Calculated properties

Crystal  Space group  Case  Functional  Calculated energy band gap [eV]  experimental value
InGaSTe2  Cc  -1.5% biaxial strain in the (001) plane, other dimensions held  DFT-LDA  0.96  -
trigonal InAlN2  P3m1, no. 156  -  TASK  1.50  Al0.5In0.5N (alloy, wurtzite, P63mc): optical gap 2.56 eV (film, sputtered on sapphire, degenerate n-type 10^20-10^21 cm-3, Burstein-Moss shifted)
rhombohedral Te2Se  R3m, no. 160  at 1.5 GPa  MN15  1.65  -
Y2AgSi  Amm2  -  HSE03  0.00  -